{"formula": "Ti2WNbSi4", "sg": "Pmm2", "xc": "LAK", "near-Fermi-level density of states (DOS, window half-width ≈ 0.4 eV) [states/eV per atom]": 0.432}
{"formula": "α-silicon nitride", "case": "Sb substitutional on Si (site 2 of 2), 1 out of 12", "xc": "PBEsol", "lattice parameter a [angstrom]": 7.958, "lattice constant c [angstrom]": 5.656, "average distance from the dopant site to its 4 nearest neighbors [angstrom]": 2.033, "relative change in volume per atom [%]": 4.785}